Computed values

| Compound | Symmetry | Case | Theory | Remark | Result |
|---|---|---|---|---|---|
| Ba3Ca | P-6m2 | - | CHGNet 0.3.0 (machine-learned potential) | - | V/N 58 Å³ per atom |
| trigonal Pt$_{2}$AgS$_{3}$ | #164 | - | GW (G₀W₀@HSE06) | - | calculated E$_{g}$ 0.6 eV |
| rhombohedral TiSnPtS$_{6}$ | #146 | freestanding sheet, 3 layers thick | mTASK | - | m$_{e}$* 1.22 m₀ |
| rhombohedral LaYS$_{2}$ | #166 | neutral vacant La site, 28-atom supercell | r2SCAN+SOC | - | average DOS within approximately ±0.4 eV of the Fermi level 0.417 states/eV per atom |
| tetragonal CaRhPtGa$_{2}$ (100) surface | #129 | film thickness 8.5 Å | HSE06 | doubtful: it includes the strain energy of another functional's geometry | E$_{surf}$ 1.3 J m-2 |
| tetragonal Fe$_{7}$Ir | #123 | - | TM | - | average DOS within approximately ±0.4 eV of the Fermi level 0.803 states/eV per atom; spin polarization around the Fermi energy 8.94 %; maximum site-projected spin moment 2.620 μ_B |
| monoclinic Cs$_{2}$SrSn$_{2}$S$_{4}$ | #12 | - | HSE06 | - | shortest interatomic contact 2.492 Å |
| trigonal IrSn | #164 | - | LDA | - | average DOS within approximately ±0.4 eV of the Fermi level 0.438 states/eV per atom |
| SiGe | Fmmm | - | PET-MAD-S 1.6 (machine-learned potential) | - | V/N 23 Å³ per atom |
| double perovskite Sr$_{2}$CoNbO$_{6}$ | #225 | - | mTASK | - | calculated widest gap in the density of states around E$_{F}$ 1.812 eV; calculated E$_{gap}$ (HOMO-LUMO) 1.812 eV |
| Sn2Pt2S7Te | Cm | neutral Te-on-Sn antisite (next to 5 S and 1 Te), 24-atom cell, from the pure elements | LDA | doubtful: it includes the strain energy of another functional's geometry | defect formation enthalpy ΔH$_{f}$ 1.6 eV |
| orthorhombic CdHg$_{6}$SeTe$_{6}$ | #44 | neutral Cd on the Te site (site 1 of 3), 28-atom supercell, referenced to the pure elements | PBEsol | doubtful | defect formation enthalpy ΔH$_{f}$ 1.6 eV |
| orthorhombic Ba$_{3}$SiCl$_{2}$ (100) surface | #71 | film thickness 4.7 Å | HSEsol | - | calculated E$_{g}$ 0.6 eV |
| trigonal Au$_{3}$CuIn$_{2}$Sn$_{6}$ (10-10) surface | #164 | film thickness 11.4 Å | HSE06 | - | calculated E$_{g}$ 0.0 eV |
| rhombohedral LiRuO$_{3}$ (11-20) surface | #167 | film thickness 10.1 Å | HSE06 | - | E$_{vac}$ − E$_{F}$ 5.7 eV |
| orthorhombic Y$_{3}$Pd$_{3}$ZnCd$_{2}$ | #38 | - | optPBE-vdW | doubtful: it includes the strain energy of another functional's geometry | YPdZn–YPdCd mixing energy (P-62m endmembers as reference) -2.729 meV atom⁻¹ |
| monoclinic InAu$_{5}$Sb$_{2}$ | #11 | - | PBEsol | - | V/N 21 Å³ per atom |
| rhombohedral AuCoS$_{2}$ (10-10) surface | #166 | film thickness 3.8 Å | r2SCAN | - | maximum site-projected spin moment 1.222 μ_B |
| monoclinic Cd$_{2}$MnNbO$_{6}$ | #5 | - | PBEsol | not the ground state; doubtful | directionally averaged hole effective mass (harmonic mean) 1.602 m₀ |
| Au4Si | C2221 | (001) surface, 11.7 Å film | LDA | - | E$_{vac}$ − E$_{F}$ 5.3 eV |
| monoclinic B$_{2}$PAs | #8 | neutral vacant As site, biaxial ε$_{∥}$ = +1.2% in (10-10) ({211} in cubic indices), 36 atoms/cell | DSH | - | calculated widest gap in the density of states around E$_{F}$ 0.595 eV; calculated E$_{gap}$ (HOMO-LUMO) 0.000 eV; total magnetization of the cell 1 μ_B; maximum site-projected spin moment 0.136 μ_B |
| MoRu6Co3 | P3m1 | - | WC | - | average DOS within approximately ±0.4 eV of the Fermi level 1.037 states/eV per atom; spin polarization around the Fermi energy -7.93 %; maximum site-projected spin moment 1.409 μ_B |
| monoclinic GaI$_{2}$ (100) surface | #5 | film thickness 12.4 Å | PET-OMat-S (machine-learned potential) | - | E$_{surf}$ 0.0 J m-2 |
| BaPd2P4 | I4/mmm | (100) surface, 10.2 Å film | HSE06 | doubtful: it includes the strain energy of another functional's geometry | E$_{surf}$ 0.5 J m-2 |
| TiSnS3Se | - | sheet | HSE06 | doubtful | E$_{vac}$ − E$_{VBM}$ 6.5 eV |
| tetragonal CaNi$_{4}$AsP$_{2}$ | #123 | neutral P on the As site, 32-atom supercell, referenced to the pure elements | HSE06 | doubtful: it includes the strain energy of another functional's geometry | defect formation enthalpy ΔH$_{f}$ -0.6 eV |
| CdSiP$_{2}$ chalcopyrite | - | substitutional Sb impurity at the Cd site, substitution level 1/8 | HSE06 | - | calculated E$_{gap}$ (HOMO-LUMO) 0.000 eV |
| cubic NbCoGe (110) surface | #216 | film thickness 18.0 Å | HISS | - | calculated minimum direct band gap 0.553 eV |
| cubic MgRh$_{2}$Si | #225 | neutral vacant Mg site, 32-atom supercell | SCAN | - | average DOS within approximately ±0.4 eV of the Fermi level 0.213 states/eV per atom |
| Cs2InCrI6 | Fm-3m | - | optPBE-vdW | not the ground state; doubtful: it includes the strain energy of another functional's geometry | formation energy from the elements -1.2 eV/atom |
| Sr2Pd3AgBi4 | P-4m2 | neutral Pd vacancy (5-fold site), 30-atom cell | PBEsol | - | average DOS within approximately ±0.4 eV of the Fermi level 0.463 states/eV per atom |
| cubic Sr$_{2}$AlNbO$_{6}$ | #225 | substitutional Se impurity at the Nb site, substitution level 1/4 | r2SCAN | - | lattice parameter along the a axis 7.763 Å; mean dopant-site bond length (CN = 6) 1.926 Å; change in average atomic volume -0.935 % |